{"compound": "Sn3InO", "space_group": "Pm-3m", "system": "-2% (001) biaxial strain", "method": "DFT-LDA", "remark": "doubtful", "strain energy [meV/atom]": 7.859}
{"compound": "BaBi2O4", "space_group": "C2/m", "system": "-1.2% (100) biaxial strain", "method": "DFT-LDA", "strain energy [meV/atom]": 1.116, "mean biaxial stress (tension positive) [GPa]": -0.825}
{"compound": "Mo3S3Se2Te", "space_group": "Cm", "system": "-0.75% (001) biaxial strain", "method": "rVV10", "strain energy [meV/atom]": 1.491, "mean biaxial stress (tension positive) [GPa]": -1.544}
{"compound": "Mg3ZnO4", "space_group": "P4/nmm", "system": "-0.75% (001) biaxial strain", "method": "rigid-ion Morse (force field)", "strain energy [meV/atom]": 1.124, "mean biaxial stress (tension positive) [GPa]": -2.605}
{"compound": "Si2N2O", "space_group": "Cmc21", "system": "+2.25% shear strain between [001] and [100]", "method": "MS-PBEl", "strain energy [meV/atom]": 1.209, "shearing stress (τ) [GPa]": 1.389}
{"compound": "Mg4SSe2Te", "space_group": "P-4m2", "system": "ε_[110] = -1.6%, uniaxial", "method": "GGA-PBEsol", "strain energy [meV/atom]": 0.533, "σ_uniaxial (tensile > 0) [GPa]": -0.385}
{"compound": "Be2PN3", "space_group": "Cmc21", "system": "+1.5% [001] uniaxial strain, lateral dimensions fixed", "method": "r²SCAN+D3(BJ)-ATM", "strain energy [meV/atom]": 3.166, "σ_uniaxial (tensile > 0) [GPa]": 8.607}
{"compound": "In2GaAlN4", "space_group": "P-42m", "system": "-2% (001) biaxial strain", "method": "GFN1-xTB (tight binding)", "strain energy [meV/atom]": 4.086, "mean biaxial stress (tension positive) [GPa]": -2.277}
{"compound": "Cs2CaI4", "space_group": "I4/mmm", "system": "+1.6% (001) biaxial strain", "method": "PET-MAD-S 1.6 (machine-learned potential)", "strain energy [meV/atom]": 2.189, "mean biaxial stress (tension positive) [GPa]": 0.406}
{"compound": "BaCN2", "space_group": "R-3m", "system": "-0.5% (0001) biaxial strain", "method": "GGA-PBEsol", "strain energy [meV/atom]": 0.289, "mean biaxial stress (tension positive) [GPa]": -0.365}
{"compound": "low cristobalite (SiO2)", "system": "ε_[001] = +3%, uniaxial", "method": "GGA-PBEsol", "strain energy [meV/atom]": 1.732, "σ_uniaxial (tensile > 0) [GPa]": 1.237}
{"compound": "VPt", "space_group": "P4/mmm", "system": "+1% biaxial strain in the (001) plane", "method": "MEAM (force field)", "strain energy [meV/atom]": 7.032, "mean biaxial stress (tension positive) [GPa]": 8.098}
{"compound": "Rb2AuCuSe2", "space_group": "C2/m", "system": "+2% uniaxial strain along [001]", "method": "SevenNet-0 (machine-learned potential)", "strain energy [meV/atom]": 1.016, "σ_uniaxial (tensile > 0) [GPa]": 0.469}
{"compound": "beta-BeO", "system": "+4.5% (110) biaxial strain", "method": "r²SCAN", "strain energy [meV/atom]": 41.82, "mean biaxial stress (tension positive) [GPa]": 19.67}
{"compound": "Sb2Se2Te", "space_group": "R3m", "system": "ε_[1-100] = +2.4%, uniaxial", "method": "SevenNet-l3i5+D3(BJ) (machine-learned potential)", "strain energy [meV/atom]": 1.709, "σ_uniaxial (tensile > 0) [GPa]": 0.834}
{"compound": "wurtzite BAs", "space_group": "P63mc", "system": "-4.5% [0001] uniaxial strain, lateral dimensions fixed", "method": "WC", "strain energy [meV/atom]": 35.73, "σ_uniaxial (tensile > 0) [GPa]": -19.41}
{"compound": "SrMgC2O6", "space_group": "R-3", "system": "+2% biaxial strain in the (0001) plane", "method": "r²SCAN+D3(BJ)", "strain energy [meV/atom]": 5.534, "mean biaxial stress (tension positive) [GPa]": 3.879}
{"compound": "TlInSeCl6", "space_group": "I-4", "system": "ε_[001] = -2.4%, uniaxial", "method": "GGA-PBEsol", "strain energy [meV/atom]": 0.857, "σ_uniaxial (tensile > 0) [GPa]": -0.436}
{"compound": "CuAgZnGeS4", "space_group": "I-4", "system": "+1.12% shear strain between [110] and [001]", "method": "PET-OMAD-S (machine-learned potential)", "strain energy [meV/atom]": 0.297, "shearing stress (τ) [GPa]": 0.428}
{"compound": "kesterite MgCu2SnSe4", "system": "sheared by +1.5% between the [110] and [001] axes", "method": "SevenNet-0 (machine-learned potential)", "strain energy [meV/atom]": 0.328, "shearing stress (τ) [GPa]": 0.285}
{"compound": "RbLiZnS2", "space_group": "C2/c", "system": "+3% (100) biaxial strain", "method": "OFR2", "strain energy [meV/atom]": 7.249, "mean biaxial stress (tension positive) [GPa]": 1.673}
{"compound": "In6NP4As", "space_group": "R3", "system": "-1% (0001) biaxial strain", "method": "r²SCAN", "strain energy [meV/atom]": 2.332, "mean biaxial stress (tension positive) [GPa]": -1.578}
{"compound": "zincblende ZnS", "space_group": "F-43m", "system": "ε_[001] = -2%, uniaxial", "method": "vdW-DF3-opt1", "strain energy [meV/atom]": 1.540, "σ_uniaxial (tensile > 0) [GPa]": -1.073}
{"compound": "WTe2", "space_group": "R3m", "system": "+3% (0001) biaxial strain", "method": "r²SCAN+rVV10", "strain energy [meV/atom]": 21.46, "mean biaxial stress (tension positive) [GPa]": 4.283}